Simulation summary

CoPdNi₅ (Imm2); PBEsol+DMFT; maximum dynamically screened moment of a d shell in the paramagnetic state 1.495 μB; maximum instantaneous local moment of a d shell 1.841 μB; quasiparticle mass enhancement 1/Z 2.861
MnAu2 (C2/m); PBEsol+DMFT; maximum dynamically screened moment of a d shell in the paramagnetic state 3.928 μB; maximum instantaneous local moment of a d shell 4.003 μB
Mn₂FePtCo₂ (P4mm); PBEsol+DMFT; maximum dynamically screened moment of a d shell in the paramagnetic state 3.528 μB; maximum instantaneous local moment of a d shell 3.694 μB
V₄Re (I4/m); PBEsol+DMFT; maximum dynamically screened moment of a d shell in the paramagnetic state 0.201 μB; maximum instantaneous local moment of a d shell 1.867 μB; quasiparticle mass enhancement 1/Z 1.255
NbB2 (P63/mmc); PBEsol+DMFT; maximum dynamically screened moment of a d shell in the paramagnetic state 0.000 μB; maximum instantaneous local moment of a d shell 1.679 μB; quasiparticle mass enhancement 1/Z 1.062
ZrMn2Ga3 (P4/mmm); PBEsol+DMFT; maximum dynamically screened moment of a d shell in the paramagnetic state 2.623 μB; maximum instantaneous local moment of a d shell 3.004 μB
Co₄AuGa₅ (P4/mmm); PBEsol+DMFT; maximum dynamically screened moment of a d shell in the paramagnetic state 0.288 μB; maximum instantaneous local moment of a d shell 1.377 μB; quasiparticle mass enhancement 1/Z 1.492
BaFeCoO₆ (P312), at 1.5 GPa; PBEsol+DMFT; maximum dynamically screened moment of a d shell in the paramagnetic state 2.657 μB; maximum instantaneous local moment of a d shell 2.965 μB